Compound, Case, Functional, Remark, Result
α-cristobalite SiO2(101) slab with single (Q3) silanols at a coverage of 4.9 nm⁻², "O atom (in a molecule with no bond to the surface; bonded to C; accepting 2 H bonds from O) of intact adsorbed MeCHO, adsorbate coverage of 0.61 per nm²", r2SCAN+rVV10, "at best metastable, as a reacted form is lower", O-C bond distance 1.22 Å; minimum H···A hydrogen-bond distance with this atom as acceptor A and O as donor 1.75 Å; height above the topmost non-hydrogen atom of the adsorbate-free surface 1.3 Å
a-HfO2 with OH coverage of 6.7 nm⁻², "O atom (in CO2; bonded to C, and to Hf of the surface) of reacted CO2 (turned into CHO3 (with OH from the slab, on Hf)), adsorbate coverage of 0.84 per nm²", r2SCAN+rVV10, "one small patch, and a learned potential made the glass; other products may be lower", O-C bond distance 1.30 Å; O(adsorbate)-Hf(surface) bond distance 2.03 Å; height above the topmost non-hydrogen atom of the adsorbate-free surface -1.2 Å